Computed values

1. Zr3Hg (Pm-3n), r2SCAN structure: LAK + Boltzmann transport with a constant mean free path (remark: the same calculation in r2SCAN missed its lab check) apparent charge-carrier density from the modulus of the mean Hall constant at 295 K 2.23 ×10²² cm⁻³, 295 K Hall mobility per nm of MFP 1.66 cm²/(V s)
2. clean m-HfO2(-111), O atom (in OH; bonded to H, and to Hf of the surface; accepting an H bond from O) of reacted H2O (split into OH (on Hf) and H (on O)), at a coverage of 0.76/nm²: r2SCAN ΔSCF on r2SCAN+rVV10 geometries (remark: its lab check passed, but had no case like this; other products may be lower) O 1s XPS binding energy referred to the vacuum level of the surface before adsorption and calibrated to a single measured peak 536.11 eV, O 1s binding energy shift relative to the substrate peak 0.62 eV, initial-state term of ΔEB(O 1s) relative to the substrate line -0.55 eV, final-state component of the O 1s CLS (referenced to the substrate line) 1.17 eV
3. rutile titanium(IV) oxide (P42/mnm, #136), Pd at the Ti position: r2SCAN with HSE06 band edges (remark: a further charge may be stable) highest stable charge q 0.00 e
4. Zn2SnO4 (P4122), Cu on Zn's site, on the 4a site with 6 O neighbours at a mean 2.13 Å: DFT-r2SCAN (remark: this charge state isn't settled) shortest Cu–O bond length, q = +1 2.00 Å, distance of the Cu atom from the lattice site, charge +1 0.10 Å
5. bare NiAl(110) following fluorine adsorption, 26.0 × 10¹⁴ cm⁻² F added, reaction HF(g) → F(surface) + 1/2 H2(g), periodic surface cell, 0.92 nm² in area: rev-vdW-DF2//r2SCAN+rVV10 (remark: r2SCAN+rVV10 missed its lab check; a rebuilt layer, which a real surface needn't reach) integral reaction energy at this coverage, averaged from zero coverage -1.53 eV
6. a-InZnO (In:Zn = 1:3), Zn atom (bonded to 4 O at 1.94 to 2.07 Å), non-defective cell, melt-quench realization 3: LAK on r2SCAN geometries (remark: such values missed their lab check; a learned potential made the glass; the sign means little, as η is near 1) ⁶⁷Zn C_Q -21.6 MHz
7. sulfur impurity at the CSL Σ5 (310)[001] symmetric tilt boundary in fcc rhodium, one solute per 0.91 nm² of boundary area: DFT-PBEsol (remark: only its sign in r2SCAN was checked against measurements) Rice-Wang change in work of separation per solute atom, solute at its most stable site on either fracture surface (negative if embrittling) -2.10 eV
8. reduced-density amorphous InGaZnO4 (ρ = 4.75 g cm⁻³), Zn atom (bonded to 3 O at 1.88 Å), non-defective cell, melt-quench realization 1: r2SCAN with semicore states (remark: such values missed their lab check; a learned potential made the glass) ⁶⁷Zn C_Q 55.9 MHz
9. zincblende Si0.5Ge0.5 (F-43m, #216), Si-site vacancy, chemically ordered alloy, total spin moment of 1 μ_B in the +1 charge state and 0 μ_B in the 0 charge state: DFT-HSE06 (remark: the spin is unsure; a lower electronic state was found; such barriers missed their lab check, and real ones can be far lower) classical thermal barrier for hole capture from the 1D configuration-coordinate model, starting charge state 0 0.02 eV
10. antiparallel bilayer of GaS on H-MoTe2 in AbA CbbC stacking, stacking listed bottom to top, anions in uppercase, layers strained to a common in-plane lattice constant: DFT (LDA) (remark: not checked against measurements) absolute VBM position (referenced to the vacuum above) -5.168 eV, conduction band minimum relative to the top vacuum level -4.015 eV
11. low quartz (silicon(IV) oxide), C at the Si position adjacent to Hf at the Si position, charge 0, C1 symmetry, local vibrational mode: the 5th highest of 5, mostly of atoms other than the defect's C, in a phonon gap: DFT-r2SCAN (remark: its lab check passed, but had no case like this; the structure may be metastable in r2SCAN; may lie within the host's longitudinal optical band) harmonic vibrational frequency 893 cm-1, ω_harm (¹²C → ¹³C at the defect's C) 892 cm-1
12. Ga-P bond breaking by HF(aq) in GaP modeled as a Ga(OH)2(H2O)-PH2 cluster, 2 extra explicit H2O, [etchant] = 1 M, incoming ligand coordinates to the metal first: ωB97M-V/SMD//B3LYP-D4 (remark: this method missed its lab check; includes the metal's uptake of water; the metal may hold too few waters) ΔGRC relative to isolated reactants (T = 25 °C) -7.1 kJ mol⁻¹, Gibbs energy of the first transition state relative to the separated reactants (Ga-F forms, Ga-O breaks and 2 H transfers, 25 °C) 27.0 kJ/mol, ΔG(INT1) at 25 °C relative to separated reactants (scissile bond intact, incoming non-water ligand coordinated to the metal) -24.9 kJ mol⁻¹, ΔG(separated reactants → TS2) at 25 °C (H transfer) 45.5 kJ mol⁻¹, relative free energy of the bond-intact second intermediate bearing a new non-aqua ligand on the metal (25 °C, sum of isolated reactants set to zero) -10.5 kJ mol⁻¹, Gibbs free energy of the product complex relative to the separated reactants at 25 °C -27.7 kJ mol⁻¹
13. fluorite-type cobalt disilicide, Ge at the Co position: RPBE (remark: not checked against measurements) one third of the trace of the isotropic elastic dipole tensor, Tr(P)/3 (positive if the defect expands the lattice) 12.2 eV
14. amorphous indium gallium zinc oxide with an atomic ratio of In:Ga:Zn = 3:1:1, Zn atom (bonded to 3 O; to 4 O without the defect; 2.00 Å from the defect) at an O vacancy (charge 0; the missing O was bonded to 1 In and 3 Zn; nearest metals In at 1.2 Å, Zn at 2.0 Å, Zn at 2.4 Å, Zn at 2.8 Å and Zn at 3.3 Å): DFT-r2SCAN (remark: not checked against measurements; a learned potential made the glass; with the core hole its sign may differ) initial-state zinc 1s core-electron binding energy minus its mean value in the film without defects 0.77 eV, change in the atom's initial-state Zn 1s binding energy on introducing the defect 0.67 eV
15. NbBr4 → NbBr3 + Br (gas phase): CCSD(T)//ωB97X-D3(BJ) (remark: not checked against measurements) ΔE_diss(0 K) 3.47 eV
16. bond scission of adsorbed CH3C(CH2)CH3 that gives CH3C(CH2)CH2* and H* on molybdenum (111): RPBE//rev-vdW-DF2 activation energy from the adsorbed reactant 0.21 eV, transition-state energy relative to the gas-phase reactant 0.07 eV